Computed values

crystal, space group, theory, result
Ru2CoPtSi8, P2/m, WC, density of states within about 0.4 eV of the Fermi level 0.406 states/eV per atom
BaNa4K, P-6m2, PBEsol, density of states within about 0.4 eV of the Fermi level 0.751 states/eV per atom; shear modulus (Hill average) 4.06 GPa; Young's modulus (Hill average) 10.34 GPa; elastic constant C11 13.26 GPa; elastic constant C12 5.71 GPa; elastic constant C13 4.35 GPa